DFT results

Calculations on a neutral potassium vacancy (V_K) (6-fold site) in Br6K4Mn (No. 167) (44-atom cell) with DFT-r2SCAN yield a net spin moment of the cell of 19 μB and a largest spin moment on one atom of 4.558 μB.
With DFT (LDA), we obtain for Ga2Ru (No. 70) a calculated gap between filled and empty levels of 0.120 eV.
With DFT-r2SCAN, we obtain for platinum substituting for copper (Pt_Cu) (site 1 of 2) in Au3Cu4Mn (No. 51) (1 in 16) a lattice constant a of 8.930 Å, a lattice constant b of 5.604 Å, a lattice constant c of 4.606 Å, a mean distance from the doped site to its 12 nearest neighbours of 2.759 Å and a change in volume per atom of 1.003 %.
Calculations on the (010) AuCdKS2 surface (No. 13) (5.3 Å film) with SCAN+rVV10 yield an electron affinity of 2.64 eV.
With SCAN, we obtain for Heusler Pd2SnZr a density of states within about 0.4 eV of the Fermi level of 0.420 states/eV per atom.
Calculations on phosphorus substituting for nitrogen (P_N) (next to 2 In, 3 Sc and 1 Y) in InN6Sc2Y3 (No. 8) (1 in 12) with DFT-r2SCAN yield a substitution energy of 2.05 eV.
With DFT-PBEsol, we obtain for the (010) ordered Hg0.4Zn0.6Se0.8Te0.2 surface (No. 160) (8.4 Å film) a surface energy of 0.24 J/m2.
With DFT-HSE06, we obtain for a neutral Ge-on-Si antisite (site 3 of 5) in Sn2Si5C6Ge (P1) (28-atom cell, from the pure elements) (remark: doubtful: it includes the strain energy of another functional's geometry) a formation energy of 0.80 eV.
With mBEEF, we obtain for the (110) surface of Y2ZnAl (Fm-3m) (12.6 Å film) a calculated band gap of 0.00 eV.
With DFT-HSE06, we obtain for ordered LaSe1.75S0.25 (No. 1) a density of 6.161 g/cm³, a mean distance to the nearest neighbour of 2.799 Å, a lattice constant a of 4.246 Å, a lattice constant b of 8.497 Å, a lattice constant c of 8.521 Å and a mean distance from Se to its nearest neighbour of 2.679 Å.
Calculations on the (001) Ge2IrMo2Ni surface (No. 115) (6.3 Å film) with DFT-r2SCAN yield a density of states within about 0.2 eV of the Fermi level of 0.604 states/eV per atom, a spin polarisation near the Fermi level of 35.17 % and a largest spin moment on one atom of 0.980 μB.
Calculations on Ga substituting for Ge in Ag2GeSiTe4 (Fmm2) (1 in 4) with r²SCAN+D3(BJ) yield a calculated gap between filled and empty levels of 0.000 eV.